DFT results

Task: estimate the DFT (LDA) result for P42/nmc-phase ZrO2 with 12.5% Gd and 6.25% Ge cation substitution, compensated by vacancies on 3.12% of the O sites (relaxed lattice parameters and positions (zero stress), one Zr26Gd4Ge2O62 SQS, no configurational averaging) (remark: not checked against measurements).
Answer: minimum pseudocubic lattice parameter 5.056 Å, intermediate edge length of the pseudocubic cell 5.096 Å and length of the longest pseudocubic cell edge 5.102 Å

Q: What does DFT-PBEsol give for HfO2 (Pbcn, SG 60) with boron at 12.5% of cation sites, charge neutrality being kept by oxygen vacancies at 3.12% of oxygen sites (relaxed lattice parameters and positions (zero stress), one Hf28B4O62 SQS, no configurational averaging) (remark: not checked against measurements)?
A: The minimum pseudocubic lattice parameter is 4.859 Å, the intermediate edge length of the pseudocubic cell is 5.148 Å and the length of the longest pseudocubic cell edge is 5.722 Å.

Q: What does r2SCAN+rVV10 give for Lu-doped, O-deficient tetragonal ZrO2 (P42/nmc) with Lu on 6.25% of cation sites and compensating vacancies on 1.56% of O sites (in-plane cell vectors of the polar phase's (001) plane scaled by 0% biaxial strain, own orientation of lowest energy, one special quasi-random Zr30Lu2O63 cell) (remark: not checked against measurements)?
A: The minimum pseudocubic lattice parameter is 5.071 Å, the intermediate edge length of the pseudocubic cell is 5.086 Å and the length of the longest pseudocubic cell edge is 5.274 Å.

Q: What does DFT-PBEsol give for tetragonal ZrO2:Y,Nb (P42/nmc, 12.5% Y and 12.5% Nb relative to all cations) (relaxed lattice parameters and positions (zero stress), one Zr24Y4Nb4O64 SQS, no configurational averaging) (remark: not checked against measurements)?
A: The minimum pseudocubic lattice parameter is 5.095 Å, the intermediate edge length of the pseudocubic cell is 5.113 Å and the length of the longest pseudocubic cell edge is 5.175 Å.

Q: What does DFT (LDA) give for antipolar orthorhombic (Pbca) HfO2 with Al on 12.5% of the cation sites and compensating vacancies on 3.12% of the O sites, with the dopants filling adjacent cation planes in turn, normal to the polar phase's c axis (Hf28Al4O62 supercell, cell shape and volume relaxed to zero stress) (remark: not checked against measurements)?
A: The minimum pseudocubic lattice parameter is 4.918 Å, the intermediate edge length of the pseudocubic cell is 4.957 Å and the length of the longest pseudocubic cell edge is 5.127 Å.

Q: What does DFT-r2SCAN give for monoclinic (P21/c) Hf0.5Zr0.5O2 with Ga on 6.25% of the cation sites and compensating vacancies on 1.56% of the O sites (clamped to the polar phase's (111) plane at -1% biaxial strain, in its own lowest orientation, one quasi-random Hf15Zr15Ga2O63 cell) (remark: not checked against measurements; the monoclinic phase is strongly distorted)?
A: The minimum pseudocubic lattice parameter is 5.065 Å, the intermediate edge length of the pseudocubic cell is 5.149 Å and the length of the longest pseudocubic cell edge is 5.370 Å.

Task: estimate the DFT (LDA) result for Te-doped monoclinic ZrO2 (P21/c) with 6.25% of cation sites substituted (relaxed lattice parameters and positions (zero stress), one Zr30Te2O64 SQS, no configurational averaging) (remark: not checked against measurements).
Answer: minimum pseudocubic lattice parameter 5.109 Å, intermediate edge length of the pseudocubic cell 5.182 Å and length of the longest pseudocubic cell edge 5.277 Å

Task: estimate the DFT-PBEsol result for t-phase HfO2 (space group P42/nmc) (in-plane lattice fixed to the polar phase's (101) plane at -2% biaxial strain, most stable orientation of this phase) (remark: not checked against measurements).
Answer: minimum pseudocubic lattice parameter 4.917 Å, intermediate edge length of the pseudocubic cell 5.073 Å and length of the longest pseudocubic cell edge 5.190 Å

Q: What does DFT-PBEsol give for tetragonal (P42/nmc) Hf0.5Zr0.5O2 with Lu on 3.12% of the cation sites and Ta on 3.12% of the cation sites (stress-free, one quasi-random Hf15Zr15LuTaO64 cell) (remark: not checked against measurements)?
A: The minimum pseudocubic lattice parameter is 5.057 Å, the intermediate edge length of the pseudocubic cell is 5.061 Å and the length of the longest pseudocubic cell edge is 5.177 Å.

Q: What does DFT-r2SCAN give for titanium-doped tetragonal-phase ZrO2 (P42/nmc), doping level 6.25% of cation sites (in-plane cell vectors of the polar phase's (111) plane scaled by +2% biaxial strain, own orientation of lowest energy, one special quasi-random Zr30Ti2O64 cell) (remark: not checked against measurements)?
A: The minimum pseudocubic lattice parameter is 5.093 Å, the intermediate edge length of the pseudocubic cell is 5.115 Å and the length of the longest pseudocubic cell edge is 5.276 Å.

Q: What does DFT-HSE06 give for P21/c Hf0.5Zr0.5O2 with 3.12% of the cations replaced by Gd and 3.12% by Ta (relaxed lattice parameters and positions (zero stress), one Hf15Zr15GdTaO64 SQS, no configurational averaging) (remark: not checked against measurements)?
A: The minimum pseudocubic lattice parameter is 5.147 Å, the intermediate edge length of the pseudocubic cell is 5.191 Å and the length of the longest pseudocubic cell edge is 5.320 Å.

Q: What does DFT-HSE06 give for tetragonal (P42/nmc) Hf0.5Zr0.5O2 with Al on 12.5% of the cation sites, Ti on 6.25% of the cation sites and compensating vacancies on 3.12% of the O sites (stress-free, one quasi-random Hf13Zr13Al4Ti2O62 cell) (remark: not checked against measurements; the tetragonal cell is distorted, and is tetragonal only on average)?
A: The minimum pseudocubic lattice parameter is 5.035 Å, the intermediate edge length of the pseudocubic cell is 5.045 Å and the length of the longest pseudocubic cell edge is 5.228 Å.

Q: What does DFT-r2SCAN give for Y-doped, O-deficient tetragonal Hf0.5Zr0.5O2 (P42/nmc) with Y on 6.25% of cation sites and compensating vacancies on 1.56% of O sites (in-plane cell vectors of the polar phase's (001) plane scaled by -1% biaxial strain, own orientation of lowest energy, one special quasi-random Hf15Zr15Y2O63 cell) (remark: not checked against measurements)?
A: The minimum pseudocubic lattice parameter is 5.016 Å, the intermediate edge length of the pseudocubic cell is 5.118 Å and the length of the longest pseudocubic cell edge is 5.225 Å.

Q: What does DFT-PBEsol give for tetragonal (P42/nmc) HfO2 with Ca on 3.12% of the cation sites and Nb on 6.25% of the cation sites (stress-free, one quasi-random Hf29Nb2CaO64 cell) (remark: not checked against measurements; the tetragonal cell is distorted, and is tetragonal only on average)?
A: The minimum pseudocubic lattice parameter is 5.070 Å, the intermediate edge length of the pseudocubic cell is 5.078 Å and the length of the longest pseudocubic cell edge is 5.134 Å.

Q: What does r2SCAN+rVV10 give for Pbcn-phase Hf0.5Zr0.5O2 with Ge substituting 3.12% of the cations (relaxed lattice parameters and positions (zero stress), one Zr16Hf15GeO64 SQS, no configurational averaging) (remark: not checked against measurements)?
A: The minimum pseudocubic lattice parameter is 4.944 Å, the intermediate edge length of the pseudocubic cell is 5.184 Å and the length of the longest pseudocubic cell edge is 5.662 Å.

Task: estimate the DFT (LDA) result for antipolar orthorhombic (Pbca) ZrO2 with La on 12.5% of the cation sites, Si on 6.25% of the cation sites and compensating vacancies on 3.12% of the O sites (stress-free, one quasi-random Zr26La4Si2O62 cell) (remark: not checked against measurements).
Answer: minimum pseudocubic lattice parameter 5.045 Å, intermediate edge length of the pseudocubic cell 5.108 Å and length of the longest pseudocubic cell edge 5.251 Å